Calculated properties

Compound	System	Functional	Remark	Result
amorphous Ga-Zn oxide (Ga:Zn = 2:1)	Ga atom (with a share of the trapped electrons; neighbours O at 1.83, 1.86 and 1.91 Å; nearest metal Zn at 2.49 Å; 1.57 Å from the defect) at an O vacancy (charge 0; the missing O was bonded to 2 Ga and 1 Zn; nearest metals Ga at 1.5 Å, Ga at 1.6 Å, Zn at 1.6 Å, Zn at 3.7 Å and Ga at 3.8 Å)	HSE06 ΔSCF on r²SCAN geometries	not checked against measurements; a learned potential made the glass	Ga 2p XPS binding energy shift vs. the mean over Ga atoms in the defect-free film -0.24 eV
amorphous Ga-Zn oxide (Ga:Zn = 5:1)	Ga atom (neighbours O at 1.81, 1.85, 1.85 and 1.94 Å; nearest metal Ga at 2.83 Å; 2.6 Å from the defect) at interstitial H (charge +1; as a hydroxyl; nearest metals Ga at 2.5 Å, Ga at 2.6 Å, Ga at 3.1 Å, Ga at 3.4 Å and Ga at 3.5 Å)	LAK ΔSCF on r²SCAN geometries	not checked against measurements; a learned potential made the glass; without the cell's charged background, about 0.2 eV higher per unit of positive charge	Ga 2p XPS binding energy shift vs. the mean over Ga atoms in the defect-free film 0.53 eV
a-In-Ga-O (cation ratio In:Ga = 1:5)	Ga atom (with a share of the trapped electrons; neighbours O at 1.87, 1.91 and 1.96 Å; nearest metal Ga at 2.66 Å; 1.73 Å from the defect) at an O vacancy (charge 0; the missing O was bonded to 1 In and 2 Ga; nearest metals Ga at 1.5 Å, Ga at 1.7 Å, In at 2.2 Å, Ga at 3.5 Å and Ga at 3.6 Å)	LAK ΔSCF on r²SCAN geometries	not checked against measurements; a learned potential made the glass	Ga 2p XPS binding energy shift vs. the mean over Ga atoms in the defect-free film -0.39 eV
Ga2O3 in the amorphous phase	Ga atom (with a share of the trapped electrons; neighbours O at 1.82, 1.88 and 1.93 Å; nearest metal Ga at 2.43 Å; 1.99 Å from the defect) at an O vacancy holding one H (charge -1; as H on metal; the missing O was bonded to 3 Ga; nearest metals Ga at 1.9 Å, Ga at 1.9 Å, Ga at 2.0 Å, Ga at 2.6 Å and Ga at 3.2 Å)	LAK ΔSCF on r²SCAN geometries	not checked against measurements; a learned potential made the glass; metals trap two of the electrons; without the cell's charged background, about 0.2 eV higher per unit of positive charge	Ga 2p XPS binding energy shift vs. the mean over Ga atoms in the defect-free film -0.81 eV
a-In-Ga-O (cation ratio In:Ga = 1:2)	Ga atom (with a share of the trapped electrons; neighbours O at 1.89, 1.95 and 2.01 Å; nearest metal In at 2.78 Å; 1.53 Å from the defect) at an O vacancy (charge 0; the missing O was bonded to 3 Ga; nearest metals Ga at 1.5 Å, In at 2.2 Å, Ga at 2.8 Å, Ga at 2.9 Å and Ga at 3.4 Å)	HSE06 ΔSCF on r²SCAN geometries	not checked against measurements; a learned potential made the glass	Ga 2p XPS binding energy shift vs. the mean over Ga atoms in the defect-free film -0.68 eV
amorphous Ga-Zn oxide (Ga:Zn = 1:1)	Ga atom (neighbours O at 1.82, 1.84, 1.85 and 1.86 Å; nearest metal Ga at 2.80 Å; 2.42 Å from the defect) at interstitial H (charge +1; as a hydroxyl; nearest metals Ga at 2.4 Å, Zn at 2.6 Å, Ga at 2.7 Å, Zn at 2.9 Å and Ga at 3.1 Å)	LAK ΔSCF on r²SCAN geometries	not checked against measurements; a learned potential made the glass; without the cell's charged background, about 0.2 eV higher per unit of positive charge	Ga 2p XPS binding energy shift vs. the mean over Ga atoms in the defect-free film 0.08 eV
epitaxial Al0.25Ga0.75N constrained to the in-plane lattice of its GaN(0001) substrate	Ga atom (bonded to 1 H at 1.83 Å and 4 N at 1.97 to 2.03 Å; bonded to the added H; 6.1 Å into the GaN from the interface at the Ga face (0001) of GaN) at interstitial H (charge -1; 5.5 Å into the GaN from the interface at the Ga face (0001) of GaN) in a stack	r²SCAN ΔSCF on HSE06 geometries	atoms' shifts narrowly missed their lab check; one small model of the interface; the alloy is an ordered stand-in	Ga 2p CLS vs. the mean BE in the defect-free GaN interior -0.70 eV
amorphous multicomponent oxide with In, Ga and Zn cations in a mole ratio of 1:4:1	nearest metal to an H on metal at an O vacancy holding one H (charge +1)	LAK ΔSCF on r²SCAN geometries	not checked against measurements; a learned potential made the glass; without the cell's charged background, about 0.2 eV higher per unit of positive charge	Ga 2p core-level shift (CLS) averaged over 21 Ga sites and referenced to the mean Ga binding energy in the defect-free film 0.14 eV; lower end of the range of Ga 2p binding-energy shifts ΔEb at 21 Ga sites (zero at the Ga mean of the film without defects) -0.46 eV; highest Ga 2p core-level shift among 21 Ga sites, relative to the mean Ga 2p binding energy of the defect-free film 0.67 eV; Ga 2p core-level binding energy shift relative to the Ga average in the defect-free film, averaged over the 14 sites bonded to 3 O and 1 H 0.22 eV; Ga 2p core-level binding energy shift relative to the Ga average in the defect-free film, averaged over the 7 sites bonded to 4 O and 1 H -0.01 eV